## decomposition of adsorbed BN(C(CH₃)(NCH₃))(CH₃) to adsorbed Me-amd and an adsorbed boron atom on Cu(111), Me-amd: N,N'-dimethylacetamidinate
optB88-vdW//rev-vdW-DF2 results
remark: the same calculation in rev-vdW-DF2 missed its lab check
activation barrier from the adsorbed reactant: 2.14 eV

## clean (110) surface of tungsten, reaction SiH3(NiPr2) → SiH3* + NiPr2* (SiH3(NiPr2) = (diisopropylamino)silane), cell footprint 1.13 nm²
r2SCAN+rVV10 results
remark: not checked against measurements
reaction energy (from the separated reactants to the adsorbed products, with the surface annealed): -3.60 eV

## beta-Si3N4 (space group P63/m), O on N's site next to a vacancy of N, in its lowest form at each charge
HSE06 results
remark: the pair may not be bound; its two charges lie on unlike sites or axes; not checked against measurements
transition level above the valence band top at a hydrostatic volume change of -1.5% (+2/0): 2.040 eV
transition level above the valence band top at a hydrostatic volume change of +1.5% (+2/0): 2.003 eV
transition level above the valence band top at -2% biaxial strain in the (001) plane (+2/0): 1.995 eV
transition level above the valence band top at +2% biaxial strain in the (001) plane (+2/0): 2.043 eV
transition level above the valence band top at -1% strain under uniaxial stress along [100] in the most favourable orientation (+2/0): 1.970 eV
transition level above the valence band top at +1% strain under uniaxial stress along [100] in the most favourable orientation (+2/0): 1.976 eV

## the gas-phase reaction Hf(CH3)2Cp2 + C6H5OH → Hf(OC6H5)(CH3)2Cp + CpH, second reactant: a molecular model of a phenolic hydroxyl; surface modeled: an oxidised carbon mask, or a resist
PBE0-D3(BJ)//ωB97X-D3(BJ) results
remark: not checked against measurements; part of the path wasn't followed, so the barrier may be higher
activation enthalpy at 298 K (from separated reactants, singlet path): 65.8 kJ/mol